DFT results

With r2SCAN, we obtain for a nickel-on-zinc substitution in zinc blende ZnSe (F-43m, no. 216) (net magnetization 2 μB (q = 0), 1 μB (q = -1)) a ΔQ (0/-1) of 2.38 amu^½ Å and a largest atomic displacement between the 0 and -1 charge states of 0.11 Å.
Calculations on CH3CHCHC(CH3)O* on Mo(110) with optB88-vdW//rev-vdW-DF2 (remark: the same calculation in rev-vdW-DF2 missed its lab check) yield an E_ads (negative if bound) of -2.95 eV and a formation energy E_f with respect to gaseous CH4, H2O and H2 of 2.35 eV.